DFT results

compound; space group; functional; result
Hf2WTiC4; R3m; DFT-PBEsol; "second-order elastic constant C33 522.0 GPa; second-order elastic constant C44 220.9 GPa; isotropic Poisson ratio (VRH) 0.210; polycrystalline longitudinal sound velocity 6.840 km s⁻¹; vt (polycrystal) 4.144 km s⁻¹; Debye temperature from elastic wave velocities 611.5 K"
Ba-Ag-Zn compound Ba5AgZn4; P4/mmm; DFT-PBEsol; "second-order elastic constant C33 41.41 GPa; second-order elastic constant C44 17.56 GPa; isotropic Poisson ratio (VRH) 0.234; polycrystalline longitudinal sound velocity 2.912 km s⁻¹; vt (polycrystal) 1.716 km s⁻¹; Debye temperature from elastic wave velocities 178.6 K"
Li2TeF6; P312; WC; "second-order elastic constant C33 45.16 GPa; second-order elastic constant C44 16.20 GPa; isotropic Poisson ratio (VRH) 0.299; polycrystalline longitudinal sound velocity 3.836 km s⁻¹; vt (polycrystal) 2.054 km s⁻¹; Debye temperature from elastic wave velocities 295.3 K"
L10 AuCu; P4/mmm; DFT-r2SCAN; "second-order elastic constant C33 167.7 GPa; second-order elastic constant C44 66.71 GPa; isotropic Poisson ratio (VRH) 0.400; polycrystalline longitudinal sound velocity 3.690 km s⁻¹; vt (polycrystal) 1.504 km s⁻¹; Debye temperature from elastic wave velocities 207.6 K"
HfNbCN; P3m1; DFT-PBEsol; "second-order elastic constant C33 588.6 GPa; second-order elastic constant C44 118.3 GPa; isotropic Poisson ratio (VRH) 0.268; polycrystalline longitudinal sound velocity 6.773 km s⁻¹; vt (polycrystal) 3.813 km s⁻¹; Debye temperature from elastic wave velocities 564.1 K"
InAl3N2As2; P3m1; DFT-PBEsol; "second-order elastic constant C33 195.5 GPa; second-order elastic constant C44 34.81 GPa; isotropic Poisson ratio (VRH) 0.327; Vickers hardness (empirical model) 5.778 GPa; polycrystalline longitudinal sound velocity 5.791 km s⁻¹; vt (polycrystal) 2.934 km s⁻¹"
PtIn4Ga; P4/mmm; DFT-r2SCAN; "second-order elastic constant C33 89.83 GPa; second-order elastic constant C44 27.89 GPa; isotropic Poisson ratio (VRH) 0.350; polycrystalline longitudinal sound velocity 3.392 km s⁻¹; vt (polycrystal) 1.628 km s⁻¹; Debye temperature from elastic wave velocities 191.4 K"
Ti-Ni compound Ti7Ni6; R-3m; DFT-PBEsol; "second-order elastic constant C33 247.9 GPa; second-order elastic constant C44 56.47 GPa; isotropic Poisson ratio (VRH) 0.303; polycrystalline longitudinal sound velocity 6.388 km s⁻¹; vt (polycrystal) 3.393 km s⁻¹; Debye temperature from elastic wave velocities 477.7 K"
Zr-Pt-Ni compound Zr2PtNi2; P4/mbm; DFT-PBEsol; "second-order elastic constant C33 211.6 GPa; second-order elastic constant C44 78.78 GPa; isotropic Poisson ratio (VRH) 0.340; polycrystalline longitudinal sound velocity 5.034 km s⁻¹; vt (polycrystal) 2.477 km s⁻¹; Debye temperature from elastic wave velocities 332.7 K"
Ba2Au4AlGe3 (barium gold aluminum germanide); P-4m2; DFT-PBEsol; "second-order elastic constant C33 109.2 GPa; second-order elastic constant C44 42.55 GPa; isotropic Poisson ratio (VRH) 0.312"
CsLiTeCl6; P312; DFT-PBEsol; "second-order elastic constant C33 17.62 GPa; second-order elastic constant C44 5.98 GPa; isotropic Poisson ratio (VRH) 0.320; polycrystalline longitudinal sound velocity 2.715 km s⁻¹; vt (polycrystal) 1.397 km s⁻¹; Debye temperature from elastic wave velocities 145.9 K"
HgZn3SeTe3; R3m; DFT-PBEsol; "second-order elastic constant C33 93.15 GPa; second-order elastic constant C44 18.20 GPa; isotropic Poisson ratio (VRH) 0.319"
HfTi3Zr4O4; P3m1; DFT-r2SCAN; "second-order elastic constant C33 312.4 GPa; second-order elastic constant C44 105.7 GPa; ΔH_mix relative to HfZrO (P3m1) and TiZrO (P3m1) 5.278 meV per atom; isotropic Poisson ratio (VRH) 0.256; polycrystalline longitudinal sound velocity 6.648 km s⁻¹; vt (polycrystal) 3.806 km s⁻¹"
LaAg2Zn2; I4/mmm; DFT-PBEsol; "second-order elastic constant C33 114.9 GPa; second-order elastic constant C44 40.16 GPa; isotropic Poisson ratio (VRH) 0.380; polycrystalline longitudinal sound velocity 3.806 km s⁻¹; vt (polycrystal) 1.676 km s⁻¹; Debye temperature from elastic wave velocities 207.7 K"
Hf-Pd-Ni-Al compound HfPdNiAl; P-3m1; DFT-PBEsol; "second-order elastic constant C33 262.0 GPa; second-order elastic constant C44 59.30 GPa; isotropic Poisson ratio (VRH) 0.334; polycrystalline longitudinal sound velocity 5.010 km s⁻¹; vt (polycrystal) 2.503 km s⁻¹; Debye temperature from elastic wave velocities 336.6 K"
Mo3N2; R-3m; DFT-PBEsol; "second-order elastic constant C33 698.2 GPa; second-order elastic constant C44 143.4 GPa; isotropic Poisson ratio (VRH) 0.300; polycrystalline longitudinal sound velocity 7.671 km s⁻¹; vt (polycrystal) 4.101 km s⁻¹; Debye temperature from elastic wave velocities 613.0 K"
Hf-Zr compound Hf2Zr7; P-62m; DFT-PBEsol; "second-order elastic constant C33 198.7 GPa; second-order elastic constant C44 32.47 GPa; isotropic Poisson ratio (VRH) 0.325; polycrystalline longitudinal sound velocity 4.335 km s⁻¹; vt (polycrystal) 2.207 km s⁻¹; Debye temperature from elastic wave velocities 262.1 K"
Co2ZrGe2; I4/mmm; DFT-PBEsol; "second-order elastic constant C33 297.3 GPa; second-order elastic constant C44 91.08 GPa; isotropic Poisson ratio (VRH) 0.289; polycrystalline longitudinal sound velocity 5.971 km s⁻¹; vt (polycrystal) 3.251 km s⁻¹; Debye temperature from elastic wave velocities 446.1 K"
ordered Rb2S0.5Se0.5; P4/mmm; DFT-PBEsol; "second-order elastic constant C33 29.14 GPa; second-order elastic constant C44 6.46 GPa; isotropic Poisson ratio (VRH) 0.302; polycrystalline longitudinal sound velocity 2.895 km s⁻¹; vt (polycrystal) 1.541 km s⁻¹; Debye temperature from elastic wave velocities 150.3 K"
Mo-Rh-Al compound MoRh3Al2; P4/mmm; DFT-r2SCAN; "second-order elastic constant C33 366.5 GPa; second-order elastic constant C44 158.4 GPa; isotropic Poisson ratio (VRH) 0.259; polycrystalline longitudinal sound velocity 6.738 km s⁻¹; vt (polycrystal) 3.845 km s⁻¹; Debye temperature from elastic wave velocities 532.7 K"
Sc-Pd-Zn compound ScPd2Zn3; P6/mmm; DFT-PBEsol; "second-order elastic constant C33 250.1 GPa; second-order elastic constant C44 45.87 GPa; isotropic Poisson ratio (VRH) 0.332"
V-Co compound V7Co; I4/mmm; DFT-PBEsol; "second-order elastic constant C33 340.3 GPa; second-order elastic constant C44 54.29 GPa; isotropic Poisson ratio (VRH) 0.350; polycrystalline longitudinal sound velocity 6.629 km s⁻¹; vt (polycrystal) 3.183 km s⁻¹; Debye temperature from elastic wave velocities 459.9 K"
YMnPdSi2 (yttrium manganese palladium silicide); I-4m2; DFT-PBEsol; "second-order elastic constant C33 247.2 GPa; second-order elastic constant C44 91.10 GPa; isotropic Poisson ratio (VRH) 0.263; polycrystalline longitudinal sound velocity 6.404 km s⁻¹; vt (polycrystal) 3.631 km s⁻¹; Debye temperature from elastic wave velocities 479.9 K"
Ta-Nb-Co compound Ta6NbCo6; R-3m; DFT-PBEsol; "second-order elastic constant C33 422.6 GPa; second-order elastic constant C44 85.67 GPa; isotropic Poisson ratio (VRH) 0.300; polycrystalline longitudinal sound velocity 5.314 km s⁻¹; vt (polycrystal) 2.842 km s⁻¹; Debye temperature from elastic wave velocities 393.6 K"
TaV2W3; P4/mmm; DFT-PBEsol; "second-order elastic constant C33 386.7 GPa; second-order elastic constant C44 55.63 GPa; isotropic Poisson ratio (VRH) 0.377; polycrystalline longitudinal sound velocity 4.793 km s⁻¹; vt (polycrystal) 2.127 km s⁻¹; Debye temperature from elastic wave velocities 289.8 K"
TiPdGe (titanium palladium germanide); P6_3mc; DFT-PBEsol; "second-order elastic constant C33 167.9 GPa; second-order elastic constant C44 58.50 GPa; isotropic Poisson ratio (VRH) 0.328; polycrystalline longitudinal sound velocity 5.317 km s⁻¹; vt (polycrystal) 2.688 km s⁻¹; Debye temperature from elastic wave velocities 359.2 K"
Ti2Ir2SiGe; P-6m2; DFT-HSE06; "second-order elastic constant C33 374.1 GPa; second-order elastic constant C44 70.71 GPa; Γ-point frequency of the computational cell's topmost phonon branch 354.2 cm⁻¹; isotropic Poisson ratio (VRH) 0.320; polycrystalline longitudinal sound velocity 5.623 km s⁻¹; vt (polycrystal) 2.892 km s⁻¹"
Cs2SnCl4I2; I4/mmm; DFT-PBEsol; "second-order elastic constant C33 12.00 GPa; second-order elastic constant C44 6.44 GPa; Γ-point frequency of the computational cell's topmost phonon branch 274.4 cm⁻¹; isotropic Poisson ratio (VRH) 0.294; polycrystalline longitudinal sound velocity 2.108 km s⁻¹; vt (polycrystal) 1.138 km s⁻¹"
TaSn2S3Se3; P3m1; rVV10; "second-order elastic constant C33 39.53 GPa; second-order elastic constant C44 10.26 GPa; isotropic Poisson ratio (VRH) 0.265"
Ti5Fe4Rh; P4/mmm; DFT-PBEsol; "second-order elastic constant C33 328.3 GPa; second-order elastic constant C44 70.59 GPa; isotropic Poisson ratio (VRH) 0.325; polycrystalline longitudinal sound velocity 6.568 km s⁻¹; vt (polycrystal) 3.342 km s⁻¹; Debye temperature from elastic wave velocities 476.5 K"
Zr6Al2P (zirconium aluminum phosphide); P-62m; DFT-r2SCAN; "second-order elastic constant C33 159.0 GPa; second-order elastic constant C44 78.43 GPa; isotropic Poisson ratio (VRH) 0.284; polycrystalline longitudinal sound velocity 5.912 km s⁻¹; vt (polycrystal) 3.249 km s⁻¹; Debye temperature from elastic wave velocities 394.2 K"
W-Ru-Ni compound WRuNi2; P4/mmm; DFT-HSE06; "second-order elastic constant C33 412.8 GPa; second-order elastic constant C44 171.5 GPa; isotropic Poisson ratio (VRH) 0.298; polycrystalline longitudinal sound velocity 5.949 km s⁻¹; vt (polycrystal) 3.193 km s⁻¹; Debye temperature from elastic wave velocities 459.2 K"